First-principles data

non-crystalline HfO2 with an areal fluorine density of 6.7 atoms nm⁻², full inhibitor layer of aniline (bound by aniline → aniline*), lateral cell area 1.19 nm², 3.3 molecules per square nanometre by transition-state theory on HSE06-D3(BJ)//r²SCAN+rVV10 (remark: r2SCAN+rVV10 missed its lab check on layers' densities and losses; one patch of a glass that a learned potential made; the slab has a lower form) => base-10 logarithm of the rate constant for desorption of the intact molecule in s⁻¹ at 150 °C 5.6, base-10 logarithm of the rate constant for desorption of the intact molecule in s⁻¹ at 250 °C 7.9, base-10 logarithm of the rate constant for desorption of the intact molecule in s⁻¹ at 350 °C 9.5, base-10 logarithm of the rate constant for desorption of the intact molecule in s⁻¹ at 450 °C 10.5
low-density amorphous InGaZnO4 (4.75 g/cm³), O atom (bonded to 2 In and 2 Zn; 3.54 Å from the defect) at an O vacancy holding one H (charge -1; as H on metal; the missing O was bonded to 1 In, 1 Ga and 1 Zn; nearest metals In at 1.7 Å, Zn at 1.8 Å, Ga at 2.3 Å, In at 3.7 Å and In at 4.2 Å) by LAK on r²SCAN geometries (remark: such values missed their lab check; a learned potential made the glass; metals trap two of the electrons, and in HSE06 such forms are almost never as stable as charge +1; the sign means little, as η is near 1) => ¹⁷O quadrupole coupling constant (C_Q) 1.77 MHz
GaAs (space group F-43m), aluminum on a gallium site at an antiphase domain boundary lying on (110), translated along the interface relative to the ideal geometry, total charge 0 by r²SCAN (VASP) => Bader charge of Al at the site nearest the fault plane 1.9 e, distance from Al on the site closest to the fault plane to its nearest As neighbor 2.449 angstrom, off-center displacement of Al at the site closest to the fault plane 0.07 angstrom, Q_Bader(Al), far from the fault 2.0 e, shortest Al–As bond length far from the fault 2.449 angstrom, Al off-site displacement (far from the fault plane) 0.00 angstrom
reaction Al(N(CH3)2)(C2H5)2* → Al(N(CH3)2)(C2H5)* + C2H5* on Al-terminated Al3Ta(110) by harmonic transition-state theory on RPBE//rev-vdW-DF2 (remark: no saddle was found on the path) => decadic logarithm of the forward rate coefficient in s⁻¹ at 200 °C 13.0, decadic logarithm of the forward rate coefficient in s⁻¹ at 300 °C 13.1, decadic logarithm of the forward rate coefficient in s⁻¹ at 400 °C 13.1, lg(k_rev/s⁻¹) at 300 °C, site-normalised, unit coverages 9.7, log10 of the reactive uptake coefficient per gas-surface collision at T = 300 °C -2.6
amorphous indium gallium zinc oxide with an atomic ratio of In:Ga:Zn = 3:2:1, O atom (neighbours Zn at 2.06 Å (which has 5 O), In at 2.12 Å (4 O), In at 2.19 Å (5 O), In at 2.26 Å (6 O); 2.67 Å from the defect) at an O vacancy (charge +1; the missing O was bonded to 3 In; nearest metals In at 2.1 Å, In at 2.2 Å, In at 2.3 Å, Ga at 3.0 Å and Ga at 3.4 Å) by HSE06 on r²SCAN geometries (remark: not checked against measurements; a learned potential made the glass; it may ionize in a larger cell; this form is never the stable one in HSE06) => isotropic ¹⁷O hyperfine constant a_iso -54.2 MHz, principal ¹⁷O HFCC (smallest in magnitude) -42.2 MHz, ¹⁷O hyperfine principal value (intermediate in magnitude) -42.7 MHz, ¹⁷O hyperfine coupling Azz (largest-magnitude principal value) -77.9 MHz
gas-phase reaction Sb(NH2)3 → Sb(NH2)2 + NH2 by PBE0-D3(BJ) => interatomic distance from antimony to the nitrogen atom of the leaving ligand in the reactant 2.031 angstrom, cumulative Wiberg-Mayer bond order of the leaving ligand to the remaining fragment 0.86, relaxed force constant of the bond that breaks 266 N/m, Bader charge of the leaving ligand in the reactant -0.52 e, De to unrelaxed fragments 313 kJ/mol
gaseous Au(CNMe)⁺, singlet, cation of: (methyl isocyanide)gold by ωB97X-D3(BJ) => distance between the central Au atom and a coordinating C atom 1.962 angstrom
amorphous In-Zn oxide (In:Zn = 1:1), O atom (bonded to 3 In; 3.77 Å from the defect) at an O vacancy (charge 0; the missing O was bonded to 2 In and 1 Zn; nearest metals Zn at 1.7 Å, In at 1.7 Å, In at 2.1 Å, In at 3.2 Å and In at 3.4 Å) by r2SCAN (remark: not checked against measurements; a learned potential made the glass; with the core hole its sign may differ) => initial-state O 1s core-level shift (CLS) from the mean O binding energy in the defect-free film -0.26 eV, initial-state O 1s core-level shift (CLS) from the same atom's binding energy in the pristine structure -0.08 eV